First-principles data

r²SCAN gives gadolinium titanium oxysulfide in I4/mmm an effective mass of electrons in the (001) plane of 0.62 m_e. r2SCAN+rVV10 gives PuCuCl₆ in C2/m a me* (4° from [101]) of 2.5 m_e and an electron effective mass along the b axis of 13 m_e. r2SCAN+rVV10 gives C₁₆H₆O₁₀Ti₂ in I4₁22 an electron effective mass along c of 2.5 m_e. r²SCAN predicts that CuNa₂P in Cmcm has an electron effective mass along c of 0.12 m_e, an electron effective mass along the b axis of 0.87 m_e and an electron effective mass along a of 1.0 m_e. r2SCAN+U gives SnMnF₄ in C2/c an electron effective mass at 4° from the normal to the bc plane of 0.47 m_e, a me* at 4° from c of 0.56 m_e and an electron effective mass along the b axis of 0.58 m_e. r²SCAN gives SrMoO₃(HAsO₄)·H₂O in C2/c an electron effective mass along the b axis of 1.3 m_e, a me* at 6° from a of 1.9 m_e and an electron m* at 6° relative to the a–b plane normal of 2.6 m_e. r2SCAN+rVV10 gives InKTe₂ in I4/mcm an effective mass of electrons in the (001) plane of 0.33 m_e and an electron effective mass along c of 0.26 m_e. r2SCAN+rVV10 gives Re₂Rb₃NCl₁₀ in I4/mmm an effective mass of electrons in the (001) plane of 6.8 m_e and an electron effective mass along c of 1.4 m_e. r²SCAN gives InZnON in Pmc2₁ an electron effective mass along a of 0.064 m_e, an electron effective mass along the b axis of 0.070 m_e and an electron effective mass along c of 0.084 m_e. r2SCAN+U+rVV10 predicts that MnNaBr₂Cl in Cmcm has an electron effective mass along a of 0.61 m_e. r2SCAN+U predicts that ilmenite-type MnNiO₃ has an effective mass of electrons in the (001) plane of 4.5 m_e and an electron effective mass along c of 3.9 m_e. r²SCAN gives AlPmH₆ in R3̄m an effective mass of electrons in the (001) plane of 0.24 m_e and an electron effective mass along c of 0.96 m_e. r2SCAN+rVV10 predicts that SnBi₂K₂Se₆ in P3̄1m has an effective mass of electrons in the (001) plane of 0.49 m_e and an electron effective mass along c of 8.0 m_e. r2SCAN+rVV10 gives ordered Sr₀.₇₅Ca₀.₂₅S in Cmmm an electron effective mass along the b axis of 0.42 m_e, an electron effective mass along a of 0.45 m_e and an electron effective mass along c of 0.45 m_e. r²SCAN predicts that Zr₄Ag₂K₃F₂₃ in P2₁/c has an electron effective mass along the b axis of 38 m_e and an electron effective mass at 11° from the normal to the bc plane of 49 m_e. r²SCAN gives AgTeF5 in C2/c an electron effective mass along c of 0.17 m_e and an electron effective mass m* parallel to the reciprocal axis a* of 35 m_e. r2SCAN+U gives SrUO3 in Pnma an electron effective mass along c of 1.8 m_e, an electron effective mass along the b axis of 2.3 m_e and an electron effective mass along a of 2.9 m_e. r²SCAN predicts that Zn₂CuF₆ in P4₂/mnm has an effective mass of electrons in the (001) plane of 23 m_e. r2SCAN+rVV10 gives C₆H₈Cl₂F₃N₃ in Cmcm an electron effective mass along c of 3.0 m_e and an electron effective mass along a of 37 m_e. r2SCAN+rVV10 gives Hg(HF)2(AsF6)2 in P-1 an electron effective mass at 11° from the normal to the bc plane of 0.96 m_e, an electron effective mass me* (8° off the b-axis) of 1.0 m_e and an electron m* at 7° relative to the a–b plane normal of 1.7 m_e. r²SCAN predicts that BaBi(BF4)F6 in Pnma has an electron effective mass along c of 2.3 m_e, an electron effective mass along a of 2.5 m_e and an electron effective mass along the b axis of 2.8 m_e. r2SCAN+U predicts that MnCaSrF₆ in P312 has an effective mass of electrons in the (001) plane of 0.57 m_e and an electron effective mass along c of 0.55 m_e. r2SCAN+rVV10 gives InRb₄Br₅ in I4 an effective mass of electrons in the (001) plane of 49 m_e and an electron effective mass along c of 0.21 m_e. r²SCAN predicts that K₂Zn₃Se₄O₁₂ in C2/c has a me* (13° from [101̄]) of 3.3 m_e, a me* (24° from [101]) of 11 m_e and an electron effective mass along the b axis of 17 m_e. r²SCAN predicts that BaGaPaO5 in C2/c has a me* at 4° from c of 19 m_e and an electron effective mass at 4° from the normal to the bc plane of 44 m_e. r²SCAN predicts that Tl2Cu2PuS4 in C2/m has an electron effective mass at 9° from the normal to the bc plane of 2.6 m_e, an electron effective mass along the b axis of 10 m_e and a me* at 9° from c of 11 m_e. r2SCAN+rVV10 predicts that ThTlCsCl₆ in P3̄1c has an effective mass of electrons in the (001) plane of 2.4 m_e and an electron effective mass along c of 0.65 m_e. r2SCAN+rVV10 gives TlAtBr₂ in R3̄m an effective mass of electrons in the (001) plane of 1.3 m_e and an electron effective mass along c of 0.28 m_e. r2SCAN+rVV10 predicts that GeNTe in Cm has an electron effective mass along a of 0.26 m_e, an electron effective mass along the b axis of 0.27 m_e and an effective electron mass along c* of 5.6 m_e. r2SCAN+rVV10 predicts that Al₂SrTe₄ in I4/m has an effective mass of electrons in the (001) plane of 0.48 m_e and an electron effective mass along c of 0.32 m_e. r²SCAN predicts that 6H-perovskite Ru₂MgBa₃O₉ has an effective mass of electrons in the (001) plane of 2.6 m_e and an electron effective mass along c of 11 m_e. r2SCAN+rVV10 predicts that C₂₄H₂₄O₂S₆ in P1̄ has a me* at 3° from a of 0.92 m_e and a me* at 8° from c of 8.9 m_e.